Q: What does r²SCAN give for a neutral Au-on-Ag antisite in Au5Ag4Zn4 (P-1) (26 atoms/cell)?
A: The mean radial displacement of the defect's first coordination shell (positive outward) is -0.009 Å and the max. displacement of host atoms is 0.097 Å.

Task: estimate the HSE result for the (110) surface of NiBiO4 (I4_1md) (t_film = 4.7 Å).
Answer: theoretical band gap 1.84 eV

Task: estimate the PET-OMat-S+D3(BJ) (machine-learned potential) result for Hf3S5Te (P31m).
Answer: min. optical phonon freq. at Γ (imag. as negative) 56.17 1/cm

Q: What does r2SCAN+rVV10 give for a neutral O interstitial in AlBNP (R3m) (64-atom supercell, elemental reference states) (remark: doubtful: it includes the strain energy of another functional's geometry)?
A: The ΔEf is -2.30 eV.

Task: estimate the PET-OMat-S (machine-learned potential) result for a substitutional Hf impurity at the Y site in ordered YAs0.5Sb0.5 (R-3m) (1/14 substitution).
Answer: energy of substitution 1.34 eV

Task: estimate the r²SCAN result for Mn substituting for Nb in TiTa6Nb2 (P-3m1) (1 in 8).
Answer: lattice constant a 4.631 Å, length of lattice vector c 8.581 Å, mean dopant–neighbour distance over the 8 closest atoms 2.758 Å and per-atom volume change ΔV/V0 -1.134 %

Task: estimate the r²SCAN result for Fe13InGa2 (Amm2).
Answer: net magnetic moment μ 2.14 μ_B/atom

Task: estimate the HISS result for the (110) surface of Li8Pb3 (C2/m) (12.1 Å film).
Answer: density of states within about 0.2 eV of the Fermi energy 0.219 states/eV per atom

Q: What does HSE give for a neutral O vacancy (next to 1 Si) in ordered Sn0.25Ge0.25Si0.5O2 (P-4) (24 atoms/cell)?
A: The max. displacement of host atoms is 0.529 Å.

Task: estimate the HISS result for the (110) surface of FrPbSb (C2/m) (t_film = 8.6 Å).
Answer: electron affinity χ 2.99 eV

Q: What does GGA-PBEsol give for the (11-20) surface of ordered Mg0.25Zn0.75Se0.75Te0.25 (P3m1) (t_film = 4.1 Å)?
A: The surface energy γ is 0.31 J/m².

Task: estimate the HSE result for a neutral Mo vacancy (site 4 of 4) in NbMo15 (Pm-3m) (32-atom cell).
Answer: density of states within about 0.4 eV of the Fermi energy 0.452 states/eV per atom

Q: What does r2SCAN+SOC give for a neutral C self-interstitial in Hf3Nb3TiC7 (Cm) (42 atoms/cell)?
A: The density of states within about 0.4 eV of the Fermi energy is 0.245 states/eV per atom.

Task: estimate the PBEsol+D3 result for a substitutional Se impurity at the Br site in α-beryllium bromide (5% Se doping).
Answer: total spin moment ms of the cell 1 μ_B and highest spin moment of any atom 0.348 μ_B

Task: estimate the HLE17 result for the (0001) surface of Zn4Al3 (P63/m) (6.9 Å film).
Answer: work function 4.73 eV

Task: estimate the HSEsol result for a neutral Ga-on-Rh antisite (6-fold site) in Rh5GaS8 (F222) (28 atoms/cell).
Answer: density of states within about 0.4 eV of the Fermi energy 0.174 states/eV per atom

Task: estimate the GGA-PBEsol result for AlB2-type gadolinium diboride.
Answer: lattice constant a 3.266 Å, length of lattice vector c 3.904 Å, calculated density 8.236 g cm⁻³, mean nearest-neighbour (NN) spacing 2.162 Å and minimum distance between any two atoms 1.886 Å
Experimentally, it has a = 3.315, c = 3.936 Å (AlB2 type, high-pressure synthesis) and a density of 7.92 g/cm³ (hexagonal).

Task: estimate the GGA-PBEsol result for the (001) surface of La2In (Pnma) (t_film = 19.5 Å) (remark: doubtful: the cells may differ in a second way, such as a distortion that only some of them made, so their differences needn't come from the stated change).
Answer: density of states within about 0.2 eV of the Fermi energy 1.169 states/eV per atom

Q: What does rev-vdW-DF2 give for Mn3Co5 (Pmm2) (remark: doubtful)?
A: The net magnetic moment μ is 0.49 μ_B/atom.

Task: estimate the HSE result for the (010) surface of W2MoVO8 (Cmmm) (t_film = 3.4 Å) (remark: doubtful).
Answer: net magnetic moment μ 0.25 μ_B/atom

Q: What does r²SCAN give for Cu substituting for Mg in MgZn2O3 (C2221) (1 in 8)?
A: The total spin moment ms of the cell is 1 μ_B and the highest spin moment of any atom is 0.664 μ_B.

Q: What does HSE06+D3 give for Al2SnIBr5 (P1)?
A: The cell volume per atom is 36.6 Å3/atom.

Q: What does r²SCAN give for Y8C3NSe4 (R-3m)?
A: The lattice constant a is 7.490 Å and the length of lattice vector c is 19.58 Å.

Q: What does r2SCAN+D3(BJ) give for a freestanding sheet of antimony telluride (Sb2Te3) (P-3m1) (layer count 3)?
A: The mean nearest-neighbour (NN) spacing is 3.026 Å, the thickness d from the bottommost to the topmost atom is 28.57 Å and the average spacing between neighboring layers is 10.60 Å.

Q: What does r²SCAN give for a substitutional Ga impurity at the Zn site (site 2 of 4) in ordered ZnS0.75Se0.25 (Pmc2_1) (1/16 substitution)?
A: The lattice constant a is 3.879 Å, the lattice parameter b is 6.702 Å, the length of lattice vector c is 12.70 Å, the mean dopant–neighbour distance over the 4 closest atoms is 2.470 Å and the per-atom volume change ΔV/V0 is 1.427 %.

Q: What does r²SCAN give for the (010) surface of BeHg5Te6 (Cm) (t_film = 20.2 Å)?
A: The mean nearest-neighbour (NN) spacing is 2.669 Å, the slab thickness between the outermost nuclei is 19.00 Å and the minimum distance between any two atoms is 2.433 Å.

Q: What does HISS+SOC give for the (100) surface of Be4CdTe5 (I-4m2) (t_film = 6.1 Å)?
A: The theoretical smallest valence-to-conduction band gap at the same k-point is 2.501 eV.

Q: What does HSE give for the (11-20) surface of LaAu2ZnAl2 (P-3m1) (t_film = 8.8 Å) (remark: doubtful: it includes the strain energy of another functional's geometry)?
A: The surface energy γ is 1.09 J/m².

Task: estimate the r²SCAN result for PuNiC2 (Amm2).
Answer: cell volume per atom 12.7 Å3/atom

Task: estimate the mBEEF result for the (110) surface of HfTiTaPd (P4mm) (t_film = 4.6 Å) (remark: doubtful: it includes the strain energy of another functional's geometry).
Answer: surface energy γ 1.86 J/m²

Task: estimate the GGA-PBEsol result for RbPt2Se2S (C2/m).
Answer: cell volume per atom 25.5 Å3/atom

Q: What does LDA give for the (11-20) surface of BeHfSi (P6_3/mmc) (t_film = 5.5 Å)?
A: The work function is 4.57 eV.